The (11-20) surface of wurtzite InN (P63mc) (10.6 Å film) was studied in DFT (r2SCAN), where its electron affinity equals 4.90 eV. When InN (P63mc) is measured, the electron affinity is 5.8 eV.